1. rutile TiO2 (space group P42/mnm), (100) surface, 13.9 Å film: GGA-PBEsol computed bandgap 2.18 eV; vs lab value: bulk TiO2 (rutile, P42/mnm): band gap 3.0 eV (bulk)
2. trigonal ordered Sc0.5Al0.5N(11-20) surface (space group P3m1, No. 156), 10.0 Å film: r2SCAN+rVV10 E_vac − E_CBM 1.90 eV